First-principles data

Formula, Case, Method, Widest angle at zirconium between Zr–O and Zr–S bonds [degrees]
gaseous Zr(OMe)4(SMe2)⁺, "doublet, cation of: (dimethyl sulfide)tetramethoxozirconium", ωB97X-D3(BJ), 137